First-principles data

| Compound | Symmetry | System | Method | Remark | Initial-state Al 2p BE shift vs. the perfect crystal (avg. of 2 atoms, 2.1 Å from defect center) [eV] | Initial-state Al 2p BE shift vs. the perfect crystal (avg. of 2 atoms, 2.2 Å from defect center) [eV] |
|---|---|---|---|---|---|---|
| α-Al2O3 | R-3c | sulfur replacing oxygen, q = 0 | r2SCAN | such values missed their lab check, which had only other elements | -0.29 | -0.11 |